Calculated properties

Compound	Space group	Case	Theory	V/N [A^3/atom]
Tb6Zr3Cr4C	P63/mmc, no. 194	-	GGA-PBE	22.3
TiGe2O6	C2, no. 5	biaxially strained by +2.25% in the (001) plane	PET-MAD-S 1.6 (machine-learned potential)	15.8